a-SiO₂ (4.1 F/nm²), etch step (*O)2SiF2 + HF(g) + HF(g) → (*O)SiF3 + *OH + HF(g) (HF breaking the Si-O back bond, with a second HF as the proton's relay; once the site has reacted with 1 HF), reacting Si: initial d(Si-F) = 1.56, 1.57 Å, d(Si-O) = 1.60, 1.60 Å, 1.60 Å bond broken, 1.45 nm² supercell
functional: transition-state theory on HSE06-D3(BJ)//r2SCAN+rVV10
remark: r2SCAN+rVV10 missed its lab check on barriers; a higher saddle may lie on the way; one patch of a glass that a learned potential made; one site of one small amorphous model; the surface is metastable, as it has a lower form
common logarithm of the rate coefficient in s⁻¹ for crossing the barrier from the adsorbed state at 25 °C: -2.6
common logarithm of the rate coefficient in s⁻¹ for crossing the barrier from the adsorbed state at 250 °C: 3.5
common logarithm of the rate coefficient in s⁻¹ for crossing the barrier from the adsorbed state at 600 °C: 6.7

β-Si3N4(0001) with 6.0 NH2 and 6.0 NH per nm², etch step (*N)2(*NH)SiF + HF(g) + NH3(g) → (*N)2SiF2···*NH2 + NH3(g) (HF adding across the Si-N back bond (to *NH), with NH3 as the proton's relay), 1.50 nm² cell
functional: transition-state theory on r2SCAN+rVV10
remark: this method missed its lab check on barriers
log10 of the unimolecular rate constant in s⁻¹ at 25 °C, adsorbed state to transition state: -14.5
log10 of the unimolecular rate constant in s⁻¹ at 250 °C, adsorbed state to transition state: -3.2
log10 of the unimolecular rate constant in s⁻¹ at 600 °C, adsorbed state to transition state: 2.7

Ge(110):H (1 H per top Ge), etch step (*Ge)(*GeH)GeF2 + HF(g) + HF(g) → (*Ge)GeF3 + *GeH2 + HF(g) (HF breaking the Ge-Ge chain bond, with a second HF as the proton's relay; once the site has reacted with 1 HF), cell area 1.36 nm²
functional: transition-state theory on rev-vdW-DF2//r2SCAN+rVV10
remark: r2SCAN+rVV10 missed its lab check on barriers
common logarithm of the rate coefficient in s⁻¹ for crossing the barrier from the adsorbed state at 25 °C: -14.3
common logarithm of the rate coefficient in s⁻¹ for crossing the barrier from the adsorbed state at 250 °C: -3.1
common logarithm of the rate coefficient in s⁻¹ for crossing the barrier from the adsorbed state at 600 °C: 2.8